Computed values

PBEsol predicts that O_i^0 in BAl3P2As2 in P3m1, no. 156 (32-atom cell, from the pure elements) has a defect formation enthalpy ΔH_f of -2.74 eV.